We ran r2SCAN on an O atom (bonded to 1 In and 2 Ga; 3.96 Å from the defect) at interstitial H (charge -1; as a hydroxyl; nearest metals Ga at 2.3 Å, Ga at 2.4 Å, Ga at 3.0 Å, Ga at 3.0 Å and Ga at 3.1 Å) in low-density amorphous structure of InGaZnO4 at 5.53 grams per cubic centimetre (remark: such values missed their lab check; a learned potential made the glass; metals trap two of the electrons, and in HSE06 such forms are almost never as stable as charge +1; includes a lasting rearrangement of the glass) and found that its quadrupole coupling C_Q of ¹⁷O is 5.77 MHz and its field-gradient asymmetry η is 0.48.